LaHBrF (space group R3̄m)
functional: r2SCAN+rVV10 shifted to the HSE06 gap
n∞: 1.91
electronic contribution to the dielectric constant: 3.65
real part of the complex refractive index at 589 nm: 1.95
static electronic birefringence: 0.087
birefringence at 589 nm: 0.095
Abbe number Vd: 34

manganese distannide (space group I4/mcm)
functional: r²SCAN
DOS at EF with SOC: 0.44 per eV per atom

RbBrF₂ (space group P6₃/mmc)
functional: r²SCAN
average net Bader charge per Rb atom: 0.93 e
average net Bader charge per Br atom: 0.40 e
average net Bader charge per F atom: -0.66 e

Sn₂Ba₂Sb₃ (space group C2/m)
functional: r2SCAN+rVV10
N(EF): 0.21 per eV per atom